Relaxed structures from a DFT study of the etch step *GeBr2 + HBr(g) → *GeBr2-Br + H (on 1 O) (HBr splitting its H-Br bond; once the site has reacted with 2 HBr) on bare rutile GeO2(110)

They can include metastable forms, forms that only their symmetry keeps from distorting, and reference structures, such as a clean host or a free molecule. Many lattices were held, and may come from another functional. Learned potentials proposed many of the starting structures, and made any amorphous part.

A slab (2 Br, 48 Ge, 2 H and 96 O atoms), relaxed in r2SCAN+rVV10 with the first 72 atoms held:
148
Lattice="10.6193 0 0 3.3333 10.0826 0 0 0 27.5" pbc="T T F"
O 6.471 0.84 6
O 8.796 2.521 6
O 11.121 4.201 6
O 2.828 5.881 6
O 5.153 7.562 6
O 7.478 9.242 6
Ge 5.308 0 7.066
Ge 7.633 1.681 7.066
Ge 9.959 3.361 7.066
Ge 12.284 5.041 7.066
Ge 3.99 6.722 7.066
Ge 6.316 8.402 7.066
O 8.778 0.096 7.162
O 4.163 1.584 7.163
O 11.103 1.776 7.162
O 6.489 3.264 7.163
O 2.809 3.457 7.162
O 8.814 4.944 7.163
O 5.135 5.137 7.162
O 11.139 6.625 7.163
O 7.46 6.818 7.162
O 2.846 8.305 7.163
O 9.786 8.498 7.162
O 5.171 9.986 7.163
Ge 10.618 0 7.459
Ge 2.324 1.68 7.459
Ge 4.649 3.361 7.459
Ge 6.975 5.041 7.459
Ge 9.3 6.722 7.459
Ge 11.626 8.402 7.459
O 6.47 0.84 8.44
O 8.796 2.52 8.44
O 11.121 4.2 8.44
O 2.827 5.881 8.44
O 5.153 7.561 8.44
O 7.478 9.242 8.44
O 10.617 0 9.256
O 2.323 1.68 9.256
O 4.649 3.361 9.256
O 6.974 5.041 9.256
O 9.299 6.722 9.256
O 11.625 8.402 9.256
Ge 6.47 0.84 10.282
Ge 8.795 2.52 10.282
Ge 11.121 4.2 10.282
Ge 2.827 5.881 10.282
Ge 5.152 7.561 10.282
Ge 7.478 9.242 10.282
O 8.347 0.692 10.391
O 4.593 0.988 10.39
O 10.672 2.372 10.391
O 6.918 2.668 10.39
O 2.378 4.053 10.391
O 9.244 4.349 10.39
O 4.704 5.733 10.391
O 11.569 6.029 10.39
O 7.029 7.413 10.391
O 3.275 7.71 10.39
O 9.355 9.094 10.391
O 5.601 9.39 10.39
Ge 1.161 0.84 10.512
Ge 3.486 2.52 10.512
Ge 5.811 4.201 10.512
Ge 8.137 5.881 10.512
Ge 10.462 7.562 10.512
Ge 12.788 9.242 10.512
O 10.617 -0.001 11.677
O 2.323 1.68 11.677
O 4.649 3.36 11.677
O 6.974 5.041 11.677
O 9.3 6.721 11.677
O 11.625 8.402 11.677
O 8.787 2.518 12.213
O 5.153 7.564 12.247
O 6.489 0.856 12.284
O 11.091 4.177 12.274
O 2.815 5.876 12.256
O 7.496 9.258 12.26
Ge 12.254 5.021 13.423
Ge 3.983 6.719 13.41
Ge 6.326 8.412 13.402
Ge 5.337 0.023 13.459
O 4.199 1.542 13.537
Ge 7.655 1.71 13.481
Ge 9.909 3.311 13.481
O 2.767 3.51 13.529
O 5.092 5.205 13.536
O 11.169 6.566 13.521
O 7.42 6.879 13.533
O 2.897 8.247 13.547
O 9.754 8.548 13.541
O 5.214 9.928 13.546
O 8.759 0.111 13.563
Ge 2.33 1.68 13.627
O 11.088 1.8 13.554
O 6.508 3.25 13.56
Ge 4.643 3.368 13.607
O 8.828 4.907 13.567
Ge 6.972 5.052 13.628
Ge 9.299 6.722 13.614
Ge 11.626 8.391 13.611
Ge 3.337 10.08 13.632
O 6.46 0.863 14.736
O 8.807 2.467 14.659
O 11.1 4.203 14.698
O 2.821 5.881 14.684
O 5.159 7.562 14.671
O 7.474 9.236 14.683
O 2.362 1.694 15.481
O 4.616 3.394 15.456
O 6.922 5.155 15.523
O 9.307 6.749 15.473
O 11.644 8.319 15.461
O 3.389 10.05 15.537
H 8.752 1.378 15.843
O 8.397 0.72 16.537
Ge 11.083 4.11 16.497
Ge 2.792 5.873 16.477
Ge 5.145 7.599 16.453
Ge 7.484 9.282 16.475
Ge 6.518 0.888 16.615
O 6.978 2.731 16.646
O 4.626 0.965 16.737
Ge 5.732 4.219 16.707
O 9.317 9.147 16.745
Ge 12.753 9.215 16.711
Ge 1.189 0.982 16.791
O 2.362 4.107 16.778
O 9.255 4.37 16.825
O 4.677 5.819 16.813
Ge 8.187 5.97 16.757
O 11.584 5.957 16.813
O 6.976 7.469 16.825
O 3.307 7.674 16.783
O 5.626 9.362 16.784
O 10.71 2.429 16.861
Ge 3.5 2.528 16.894
Ge 10.467 7.577 16.88
O 4.677 3.413 17.912
Ge 8.149 3.355 17.947
O 9.263 6.783 17.944
O 11.643 8.47 17.904
O 2.385 1.636 17.967
O 7.089 4.865 17.959
O 3.347 10.063 17.964
H 10.199 0.533 18.631
Br 6.899 1.243 19.099
Br 9.557 3.363 19.768

A slab (3 Br, 48 Ge, 3 H and 96 O atoms), relaxed in r2SCAN+rVV10 with the first 72 atoms held:
150
Lattice="10.6193 0 0 3.3333 10.0826 0 0 0 27.5" pbc="T T F"
O 6.471 0.84 6
O 8.796 2.521 6
O 11.121 4.201 6
O 2.828 5.881 6
O 5.153 7.562 6
O 7.478 9.242 6
Ge 5.308 0 7.066
Ge 7.633 1.681 7.066
Ge 9.959 3.361 7.066
Ge 12.284 5.041 7.066
Ge 3.99 6.722 7.066
Ge 6.316 8.402 7.066
O 8.778 0.096 7.162
O 4.163 1.584 7.163
O 11.103 1.776 7.162
O 6.489 3.264 7.163
O 2.809 3.457 7.162
O 8.814 4.944 7.163
O 5.135 5.137 7.162
O 11.139 6.625 7.163
O 7.46 6.818 7.162
O 2.846 8.305 7.163
O 9.786 8.498 7.162
O 5.171 9.986 7.163
Ge 10.618 0 7.459
Ge 2.324 1.68 7.459
Ge 4.649 3.361 7.459
Ge 6.975 5.041 7.459
Ge 9.3 6.722 7.459
Ge 11.626 8.402 7.459
O 6.47 0.84 8.44
O 8.796 2.52 8.44
O 11.121 4.2 8.44
O 2.827 5.881 8.44
O 5.153 7.561 8.44
O 7.478 9.242 8.44
O 10.617 0 9.256
O 2.323 1.68 9.256
O 4.649 3.361 9.256
O 6.974 5.041 9.256
O 9.299 6.722 9.256
O 11.625 8.402 9.256
Ge 6.47 0.84 10.282
Ge 8.795 2.52 10.282
Ge 11.121 4.2 10.282
Ge 2.827 5.881 10.282
Ge 5.152 7.561 10.282
Ge 7.478 9.242 10.282
O 8.347 0.692 10.391
O 4.593 0.988 10.39
O 10.672 2.372 10.391
O 6.918 2.668 10.39
O 2.378 4.053 10.391
O 9.244 4.349 10.39
O 4.704 5.733 10.391
O 11.569 6.029 10.39
O 7.029 7.413 10.391
O 3.275 7.71 10.39
O 9.355 9.094 10.391
O 5.601 9.39 10.39
Ge 1.161 0.84 10.512
Ge 3.486 2.52 10.512
Ge 5.811 4.201 10.512
Ge 8.137 5.881 10.512
Ge 10.462 7.562 10.512
Ge 12.788 9.242 10.512
O 10.617 -0.001 11.677
O 2.323 1.68 11.677
O 4.649 3.36 11.677
O 6.974 5.041 11.677
O 9.3 6.721 11.677
O 11.625 8.402 11.677
O 8.792 2.5 12.225
O 5.166 7.545 12.235
O 6.502 0.844 12.307
O 11.099 4.162 12.282
O 2.825 5.854 12.252
O 7.519 9.247 12.255
Ge 12.253 5.012 13.429
Ge 3.986 6.709 13.399
Ge 6.337 8.41 13.381
Ge 5.356 0.028 13.492
O 4.208 1.537 13.513
Ge 7.659 1.699 13.517
O 6.513 3.243 13.539
Ge 9.909 3.298 13.491
O 8.832 4.897 13.535
O 11.178 6.561 13.493
O 2.902 8.235 13.519
O 5.218 9.919 13.516
O 8.766 0.104 13.578
Ge 2.339 1.668 13.625
O 11.094 1.795 13.571
Ge 4.654 3.351 13.6
O 2.772 3.501 13.558
Ge 6.986 5.032 13.621
O 5.102 5.193 13.571
Ge 9.312 6.706 13.595
O 7.427 6.864 13.568
Ge 11.634 8.383 13.61
O 9.761 8.537 13.569
Ge 3.343 10.069 13.623
O 5.157 7.562 14.643
O 8.791 2.491 14.686
O 11.067 4.226 14.717
O 2.814 5.876 14.676
O 7.464 9.247 14.661
O 6.471 0.898 14.798
O 2.408 1.64 15.472
O 4.675 3.316 15.458
O 7.003 5.04 15.549
O 9.377 6.651 15.456
O 11.677 8.285 15.455
O 3.408 10.006 15.51
H 8.754 1.395 15.928
Ge 5.155 7.577 16.417
Ge 7.499 9.264 16.448
Ge 11.078 4.083 16.522
Ge 2.8 5.842 16.467
O 8.416 0.699 16.585
O 9.329 9.086 16.613
O 10.721 2.386 16.712
Ge 5.741 4.162 16.687
O 4.697 5.78 16.746
Ge 8.237 5.976 16.718
O 7.002 7.448 16.73
Ge 12.781 9.188 16.702
Ge 6.547 0.826 16.767
Ge 1.204 0.945 16.756
O 4.634 0.931 16.761
O 2.373 4.073 16.75
O 11.592 5.924 16.839
O 3.328 7.632 16.778
O 5.645 9.33 16.778
Ge 3.508 2.488 16.907
Ge 10.492 7.569 16.875
O 7.036 2.741 17.026
O 9.254 4.364 17.148
O 4.662 3.424 17.916
O 6.993 5.104 17.923
O 9.251 6.826 17.932
O 11.683 8.426 17.893
O 3.396 9.996 17.919
O 2.361 1.624 17.961
Ge 8.197 3.338 18.343
H 10.261 0.487 18.593
H 6.733 5.43 18.808
Br 6.609 0.648 19.15
Br 9.947 2.398 19.597
Br 7.174 3.935 20.441

A slab (3 Br, 48 Ge, 3 H and 96 O atoms), relaxed in r2SCAN+rVV10 with the first 72 atoms held:
150
Lattice="10.6193 0 0 3.3333 10.0826 0 0 0 27.5" pbc="T T F"
O 6.471 0.84 6
O 8.796 2.521 6
O 11.121 4.201 6
O 2.828 5.881 6
O 5.153 7.562 6
O 7.478 9.242 6
Ge 5.308 0 7.066
Ge 7.633 1.681 7.066
Ge 9.959 3.361 7.066
Ge 12.284 5.041 7.066
Ge 3.99 6.722 7.066
Ge 6.316 8.402 7.066
O 8.778 0.096 7.162
O 4.163 1.584 7.163
O 11.103 1.776 7.162
O 6.489 3.264 7.163
O 2.809 3.457 7.162
O 8.814 4.944 7.163
O 5.135 5.137 7.162
O 11.139 6.625 7.163
O 7.46 6.818 7.162
O 2.846 8.305 7.163
O 9.786 8.498 7.162
O 5.171 9.986 7.163
Ge 10.618 0 7.459
Ge 2.324 1.68 7.459
Ge 4.649 3.361 7.459
Ge 6.975 5.041 7.459
Ge 9.3 6.722 7.459
Ge 11.626 8.402 7.459
O 6.47 0.84 8.44
O 8.796 2.52 8.44
O 11.121 4.2 8.44
O 2.827 5.881 8.44
O 5.153 7.561 8.44
O 7.478 9.242 8.44
O 10.617 0 9.256
O 2.323 1.68 9.256
O 4.649 3.361 9.256
O 6.974 5.041 9.256
O 9.299 6.722 9.256
O 11.625 8.402 9.256
Ge 6.47 0.84 10.282
Ge 8.795 2.52 10.282
Ge 11.121 4.2 10.282
Ge 2.827 5.881 10.282
Ge 5.152 7.561 10.282
Ge 7.478 9.242 10.282
O 8.347 0.692 10.391
O 4.593 0.988 10.39
O 10.672 2.372 10.391
O 6.918 2.668 10.39
O 2.378 4.053 10.391
O 9.244 4.349 10.39
O 4.704 5.733 10.391
O 11.569 6.029 10.39
O 7.029 7.413 10.391
O 3.275 7.71 10.39
O 9.355 9.094 10.391
O 5.601 9.39 10.39
Ge 1.161 0.84 10.512
Ge 3.486 2.52 10.512
Ge 5.811 4.201 10.512
Ge 8.137 5.881 10.512
Ge 10.462 7.562 10.512
Ge 12.788 9.242 10.512
O 10.617 -0.001 11.677
O 2.323 1.68 11.677
O 4.649 3.36 11.677
O 6.974 5.041 11.677
O 9.3 6.721 11.677
O 11.625 8.402 11.677
O 8.788 2.518 12.213
O 6.491 0.856 12.28
O 11.091 4.176 12.274
O 2.821 5.878 12.257
O 5.154 7.563 12.256
O 7.491 9.251 12.261
Ge 5.334 0.021 13.448
Ge 12.257 5.021 13.418
Ge 3.988 6.722 13.427
Ge 6.32 8.408 13.421
O 4.199 1.541 13.529
Ge 7.657 1.71 13.477
Ge 9.91 3.311 13.482
O 2.766 3.508 13.528
O 5.094 5.202 13.545
O 11.17 6.566 13.515
O 7.422 6.877 13.541
O 9.755 8.548 13.539
O 5.213 9.929 13.55
O 8.759 0.111 13.564
Ge 2.331 1.68 13.627
O 11.089 1.8 13.556
O 6.509 3.248 13.556
Ge 4.643 3.365 13.602
O 8.829 4.906 13.564
Ge 6.973 5.05 13.626
Ge 9.302 6.721 13.608
O 2.896 8.249 13.551
Ge 11.626 8.389 13.611
Ge 3.338 10.079 13.633
O 6.46 0.864 14.729
O 8.806 2.466 14.659
O 11.098 4.201 14.699
O 2.811 5.877 14.678
O 5.156 7.566 14.699
O 7.482 9.245 14.678
O 2.365 1.696 15.483
O 4.617 3.375 15.452
O 6.933 5.14 15.524
O 9.323 6.743 15.467
O 11.641 8.318 15.462
O 3.388 10.052 15.54
H 8.754 1.379 15.845
O 8.397 0.717 16.537
Ge 11.079 4.104 16.498
Ge 2.789 5.868 16.468
Ge 5.148 7.596 16.513
Ge 7.491 9.284 16.468
Ge 6.521 0.89 16.596
O 4.636 0.968 16.749
O 6.977 2.734 16.651
Ge 5.727 4.211 16.688
Ge 8.196 5.97 16.735
O 9.326 9.152 16.748
Ge 12.756 9.207 16.708
Ge 1.196 0.977 16.789
O 2.359 4.102 16.776
O 9.244 4.362 16.828
O 4.668 5.795 16.758
O 11.58 5.951 16.816
O 7.003 7.47 16.773
O 3.295 7.664 16.766
O 5.64 9.372 16.769
O 10.709 2.423 16.871
Ge 3.499 2.528 16.897
Ge 10.471 7.574 16.882
O 4.679 3.418 17.911
O 9.258 6.781 17.939
O 11.645 8.469 17.908
O 2.386 1.634 17.971
Ge 8.141 3.356 17.967
O 7.074 4.878 17.97
O 3.355 10.051 17.968
H 10.199 0.53 18.623
Br 6.96 1.286 19.119
H 6.087 6.223 19.272
Br 5.264 7.384 19.493
Br 9.567 3.459 19.783

A slab (3 Br, 48 Ge, 3 H and 96 O atoms), relaxed in r2SCAN+rVV10 with the first 72 atoms held:
150
Lattice="10.6193 0 0 3.3333 10.0826 0 0 0 27.5" pbc="T T F"
O 6.471 0.84 6
O 8.796 2.521 6
O 11.121 4.201 6
O 2.828 5.881 6
O 5.153 7.562 6
O 7.478 9.242 6
Ge 5.308 0 7.066
Ge 7.633 1.681 7.066
Ge 9.959 3.361 7.066
Ge 12.284 5.041 7.066
Ge 3.99 6.722 7.066
Ge 6.316 8.402 7.066
O 8.778 0.096 7.162
O 4.163 1.584 7.163
O 11.103 1.776 7.162
O 6.489 3.264 7.163
O 2.809 3.457 7.162
O 8.814 4.944 7.163
O 5.135 5.137 7.162
O 11.139 6.625 7.163
O 7.46 6.818 7.162
O 2.846 8.305 7.163
O 9.786 8.498 7.162
O 5.171 9.986 7.163
Ge 10.618 0 7.459
Ge 2.324 1.68 7.459
Ge 4.649 3.361 7.459
Ge 6.975 5.041 7.459
Ge 9.3 6.722 7.459
Ge 11.626 8.402 7.459
O 6.47 0.84 8.44
O 8.796 2.52 8.44
O 11.121 4.2 8.44
O 2.827 5.881 8.44
O 5.153 7.561 8.44
O 7.478 9.242 8.44
O 10.617 0 9.256
O 2.323 1.68 9.256
O 4.649 3.361 9.256
O 6.974 5.041 9.256
O 9.299 6.722 9.256
O 11.625 8.402 9.256
Ge 6.47 0.84 10.282
Ge 8.795 2.52 10.282
Ge 11.121 4.2 10.282
Ge 2.827 5.881 10.282
Ge 5.152 7.561 10.282
Ge 7.478 9.242 10.282
O 8.347 0.692 10.391
O 4.593 0.988 10.39
O 10.672 2.372 10.391
O 6.918 2.668 10.39
O 2.378 4.053 10.391
O 9.244 4.349 10.39
O 4.704 5.733 10.391
O 11.569 6.029 10.39
O 7.029 7.413 10.391
O 3.275 7.71 10.39
O 9.355 9.094 10.391
O 5.601 9.39 10.39
Ge 1.161 0.84 10.512
Ge 3.486 2.52 10.512
Ge 5.811 4.201 10.512
Ge 8.137 5.881 10.512
Ge 10.462 7.562 10.512
Ge 12.788 9.242 10.512
O 10.617 -0.001 11.677
O 2.323 1.68 11.677
O 4.649 3.36 11.677
O 6.974 5.041 11.677
O 9.3 6.721 11.677
O 11.625 8.402 11.677
O 8.79 2.506 12.233
O 2.824 5.875 12.246
O 5.156 7.558 12.244
O 6.498 0.852 12.304
O 11.099 4.172 12.251
O 7.502 9.252 12.261
Ge 12.263 5.021 13.399
Ge 3.988 6.717 13.409
Ge 6.328 8.409 13.399
Ge 5.341 0.022 13.474
O 4.203 1.532 13.523
Ge 7.657 1.707 13.513
O 6.513 3.24 13.541
Ge 9.921 3.314 13.464
O 2.778 3.503 13.528
O 5.095 5.195 13.546
O 11.169 6.566 13.512
O 7.417 6.869 13.54
O 2.895 8.248 13.535
O 5.211 9.924 13.538
O 8.758 0.122 13.586
Ge 2.333 1.673 13.625
O 11.083 1.797 13.563
Ge 4.649 3.355 13.6
O 8.838 4.906 13.553
Ge 6.977 5.044 13.612
Ge 9.301 6.723 13.63
Ge 11.627 8.39 13.616
O 9.757 8.552 13.551
Ge 3.337 10.074 13.639
O 8.793 2.524 14.699
O 11.136 4.195 14.654
O 2.818 5.886 14.666
O 5.154 7.562 14.666
O 7.467 9.229 14.681
O 6.46 0.881 14.78
O 4.647 3.332 15.45
O 2.382 1.655 15.472
O 6.952 5.059 15.508
O 9.281 6.754 15.479
O 11.65 8.297 15.461
O 3.373 10.029 15.541
H 8.74 1.376 16.051
H 8.888 3.621 16.068
Ge 11.143 4.089 16.454
Ge 2.803 5.86 16.458
Ge 5.148 7.569 16.452
Ge 7.473 9.228 16.474
O 8.354 0.665 16.636
O 9.29 4.356 16.606
Ge 6.486 0.844 16.673
O 2.397 4.082 16.728
Ge 5.732 4.195 16.673
O 4.67 5.788 16.741
O 9.298 9.092 16.739
Ge 12.742 9.176 16.737
O 4.601 0.913 16.754
Ge 1.18 0.956 16.778
O 10.739 2.419 16.777
Ge 8.175 5.866 16.795
O 11.596 5.915 16.798
O 6.974 7.416 16.808
O 3.312 7.652 16.804
O 5.621 9.326 16.794
Ge 3.498 2.484 16.889
Ge 10.443 7.521 16.862
O 6.884 2.649 17.014
O 4.639 3.424 17.912
O 9.284 6.663 17.943
O 11.624 8.393 17.903
O 2.363 1.62 17.962
O 6.975 4.898 17.951
O 13.94 10.068 17.969
H 10.142 0.604 18.561
Ge 7.123 3.21 18.871
Br 6.585 0.775 19.25
Br 9.322 3.088 19.555
Br 5.995 3.955 20.736
